Calculated properties

Formula & Case & Theory & Remark & Bond length Cl-N (to the surface) [Å] & Height above the adsorbate-free surface's top heavy atom [Å] \\
\hline
aminated monoclinic HfO2(001) slab with 3.8 NH2 and 3.8 OH per nm², both in bridge sites & Cl atom (bonded to N of the surface) of reacted Cl2 (split into Cl (on Hf) and Cl (on N)), adsorbed at an areal density of 0.95/nm² & r2SCAN+rVV10 & the surface is metastable, as it has a lower form; other products may be lower & 1.74 & 1.6 \\